GGA-PBEsol run on rhombohedral Sb (R-3m), (0001) in-plane biaxial strain of -2% finished: Drude plasma energy ħω_p along the c axis = 2.887 eV, ρλ figure of merit for c-axis transport = 40.51 10⁻¹⁶ Ω m², elastic strain energy = 7.260 meV atom⁻¹, mean in-plane normal stress in the tension-positive convention = -1.667 GPa, mean carrier speed at the Fermi energy = 6.233 10⁵ m/s